DFT results

formula; symmetry; case; theory; result
fluorite-type PtAl2; Fm-3m; Ga substituting for Al, 1 in 16; PBE; mean density of states in a window of roughly ±0.4 eV centred on E_F 0.393 states/eV per atom
cobalt nickel silicide (CoNiSi4); No. 166; -; LDA; mean density of states in a window of roughly ±0.4 eV centred on E_F 0.183 states/eV per atom
IrCo3 intermetallic; No. 65; zinc-on-cobalt substitution (next to 8 Co and 4 Ir), doped with 4.17% zinc; PBEsol; "mean density of states in a window of roughly ±0.4 eV centred on E_F 1.303 states/eV per atom; spin polarization near the Fermi level -31.14 %; cell spin magnetic moment 37.23 μB; highest spin magnetic moment among all atomic sites 1.786 μB"
InGa2Sn3; I-4m2; -; PBEsol; mean density of states in a window of roughly ±0.4 eV centred on E_F 0.572 states/eV per atom
InGaAsSb; No. 156; tin-on-antimony substitution, with 25% tin and +0.5% equibiaxial strain parallel to (0001) in the ordered crystal's frame; WC; mean density of states in a window of roughly ±0.4 eV centred on E_F 0.197 states/eV per atom
Au2CuSn3 intermetallic; No. 162; gallium-on-gold substitution (site 1 of 3), doped with 25% gallium; PBE; mean density of states in a window of roughly ±0.4 eV centred on E_F 0.407 states/eV per atom
niobium carbide (Nb4C5); No. 87; -; RPBE; mean density of states in a window of roughly ±0.4 eV centred on E_F 0.398 states/eV per atom
Hf2CSn MAX phase; No. 194; -; r2SCAN; mean density of states in a window of roughly ±0.4 eV centred on E_F 0.326 states/eV per atom
B2 RuAl; Pm-3m; -; revTPSS; mean density of states in a window of roughly ±0.4 eV centred on E_F 0.749 states/eV per atom
rock salt NbC; No. 225; molybdenum-on-niobium substitution, 1 of 16 replaced; r2SCAN; mean density of states in a window of roughly ±0.4 eV centred on E_F 0.361 states/eV per atom
Ru3Ga4; P-1; neutral Ga vacancy (7-fold site), 35-atom cell; PBE; mean density of states in a window of roughly ±0.4 eV centred on E_F 0.728 states/eV per atom
niobium tungsten sulfide (NbWS4); No. 187; phosphorus-on-sulfur substitution (next to 3 W), doped with 25% phosphorus; rVV10; mean density of states in a window of roughly ±0.4 eV centred on E_F 0.219 states/eV per atom